DFT results

HISS run on N_O defect near the interface between amorphous HfO2 and the amorphous InGa3Zn2O8 beneath it, 2.3 Å into the amorphous InGa3Zn2O8 from interface 1 (remark: one site in one model; a metastable level in HSE06; the glass itself may hold the carrier; includes a wider rearrangement of the stack; the same calculation in HSE06 missed its lab check) finished: transition level above valence band of amorphous InGa3Zn2O8 (+3/+2) = 2.91 eV
HISS run on La_Al defect near the interface between amorphous Al2O3 and the amorphous InGa3Zn2O8 beneath it, 0.4 Å into the amorphous InGa3Zn2O8 from interface 1, at a site bonded to 5 O (remark: one site in one model; includes a wider rearrangement of the stack; involves a charge at which the stack's own anions bond to each other; not converged with the cell's size) finished: transition level above valence band of amorphous InGa3Zn2O8 (+2/0) = 2.31 eV